Calculated properties

We ran r2SCAN+rVV10 on C₁₆H₁₅CdClN₂O₂S (P-1) and found that its mean Bader basin volume (N) is 16.9 Å³, its mean Bader basin volume (H) is 6.3 Å³, its mean Bader basin volume (Cd) is 15.9 Å³, its mean Bader basin volume (C) is 10.1 Å³, its mean Bader basin volume (O) is 14.2 Å³ and its mean Bader basin volume (S) is 32.0 Å³.

We ran r2SCAN+U on Fe₃LiO₄ (P-1) and found that its mean Bader basin volume (Li) is 2.9 Å³, its mean Bader basin volume (Fe) is 8.5 Å³ and its mean Bader basin volume (O) is 11.9 Å³.

When MgPd4PtAs (P4/mmm) is calculated with r²SCAN, the mean Bader basin volume (Mg) is 5.3 Å³, the mean Bader basin volume (Pd) is 17.4 Å³, the mean Bader basin volume (Pt) is 21.2 Å³ and the mean Bader basin volume (As) is 14.1 Å³.

We ran r²SCAN on OsWV₂ (Fm-3m) and found that its mean Bader basin volume (V) is 9.2 Å³, its mean Bader basin volume (W) is 17.0 Å³ and its mean Bader basin volume (Os) is 20.3 Å³.

We ran r2SCAN+U on Cr₂MnNa₂O₆ (C2/m) and found that its mean Bader basin volume (Na) is 8.0 Å³, its mean Bader basin volume (Mn) is 6.7 Å³, its mean Bader basin volume (Cr) is 7.7 Å³ and its mean Bader basin volume (O) is 13.5 Å³.

We ran r2SCAN+rVV10 on Cs3TlSb2 (Ibam) and found that its mean Bader basin volume (Cs) is 43.2 Å³, its mean Bader basin volume (Tl) is 29.5 Å³ and its mean Bader basin volume (Sb) is 56.3 Å³.

We ran r2SCAN+rVV10 on C10H12Cl4CoN2 (P-1) and found that its mean Bader basin volume (N) is 13.2 Å³, its mean Bader basin volume (H) is 5.4 Å³, its mean Bader basin volume (Co) is 12.7 Å³, its mean Bader basin volume (C) is 10.9 Å³ and its mean Bader basin volume (Cl) is 33.3 Å³.

When NaLa2AlS5 (Cmc21) is calculated with r²SCAN, the mean Bader basin volume (Na) is 8.4 Å³, the mean Bader basin volume (La) is 20.9 Å³, the mean Bader basin volume (Al) is 5.3 Å³ and the mean Bader basin volume (S) is 29.6 Å³.

We ran r2SCAN+rVV10 on NiH₄I₂O₁₀·6H₂O (P2₁/c) and found that its mean Bader basin volume (Ni) is 8.9 Å³, its mean Bader basin volume (H) is 1.7 Å³, its mean Bader basin volume (I) is 8.7 Å³ and its mean Bader basin volume (O) is 15.7 Å³.

When InScO₃ (Pnma) is calculated with r²SCAN, the mean Bader basin volume (Sc) is 9.1 Å³, the mean Bader basin volume (In) is 11.3 Å³ and the mean Bader basin volume (O) is 13.1 Å³.

We ran r2SCAN+U on Na₃VSi₄O₁₁·H₂O (P-1) and found that its mean Bader basin volume (Na) is 8.9 Å³, its mean Bader basin volume (V) is 8.0 Å³, its mean Bader basin volume (H) is 2.0 Å³, its mean Bader basin volume (Si) is 2.8 Å³ and its mean Bader basin volume (O) is 17.1 Å³.

When Pd₅SrSb₃ (Cmcm) is calculated with r²SCAN, the mean Bader basin volume (Sr) is 21.3 Å³, the mean Bader basin volume (Pd) is 19.8 Å³ and the mean Bader basin volume (Sb) is 23.6 Å³.

When Sc₂Se₅O₁₃ (P-1) is calculated with r2SCAN+rVV10, the mean Bader basin volume (Sc) is 8.4 Å³, the mean Bader basin volume (Se) is 13.9 Å³ and the mean Bader basin volume (O) is 13.7 Å³.

We ran r2SCAN+rVV10 on Ti₂Hg₃Cs₂S₈ (P-1) and found that its mean Bader basin volume (Cs) is 38.0 Å³, its mean Bader basin volume (Hg) is 24.4 Å³, its mean Bader basin volume (Ti) is 9.9 Å³ and its mean Bader basin volume (S) is 30.7 Å³.

When NdPt2 (Fd-3m) is calculated with r²SCAN, the mean Bader basin volume (Nd) is 18.1 Å³ and the mean Bader basin volume (Pt) is 20.1 Å³.

We ran r²SCAN on TlHg₆Na (P4/mmm) and found that its mean Bader basin volume (Na) is 9.6 Å³, its mean Bader basin volume (Hg) is 28.7 Å³ and its mean Bader basin volume (Tl) is 26.6 Å³.

When Pu₃Ba₄LiO₁₂ (C2/m) is calculated with r2SCAN+U, the mean Bader basin volume (Li) is 3.8 Å³, the mean Bader basin volume (Ba) is 24.0 Å³, the mean Bader basin volume (Pu) is 14.3 Å³ and the mean Bader basin volume (O) is 15.1 Å³.

When VNa₃OS₃ (Cmc2₁) is calculated with r²SCAN, the mean Bader basin volume (Na) is 9.4 Å³, the mean Bader basin volume (V) is 9.2 Å³, the mean Bader basin volume (O) is 18.4 Å³ and the mean Bader basin volume (S) is 37.4 Å³.

When Rb2Cr2O(AsO4)2 (Pnma) is calculated with r2SCAN+U, the mean Bader basin volume (Rb) is 26.5 Å³, the mean Bader basin volume (Cr) is 7.7 Å³, the mean Bader basin volume (As) is 7.8 Å³ and the mean Bader basin volume (O) is 15.4 Å³.

When Ga₅Zn₇ (C2/m) is calculated with r²SCAN, the mean Bader basin volume (Zn) is 15.1 Å³ and the mean Bader basin volume (Ga) is 17.0 Å³.

We ran r2SCAN+rVV10 on Ge₃SbTe₆ (P2₁/m) and found that its mean Bader basin volume (Ge) is 20.2 Å³, its mean Bader basin volume (Sb) is 28.2 Å³ and its mean Bader basin volume (Te) is 34.8 Å³.

We ran r²SCAN on CoVSi (F-43m) and found that its mean Bader basin volume (V) is 9.8 Å³, its mean Bader basin volume (Co) is 14.2 Å³ and its mean Bader basin volume (Si) is 14.9 Å³.

When TlYBi2O6 (R3) is calculated with r²SCAN, the mean Bader basin volume (Tl) is 16.7 Å³, the mean Bader basin volume (Y) is 12.9 Å³, the mean Bader basin volume (Bi) is 19.9 Å³ and the mean Bader basin volume (O) is 14.6 Å³.

When Pt₄Ti₂ZrSb₄ (I-42m) is calculated with r²SCAN, the mean Bader basin volume (Zr) is 14.1 Å³, the mean Bader basin volume (Ti) is 10.9 Å³, the mean Bader basin volume (Pt) is 26.0 Å³ and the mean Bader basin volume (Sb) is 25.5 Å³.